Lu2YS4 [No. 12] was studied in PBEsol, where its ΔHf equals -2.11 eV/atom.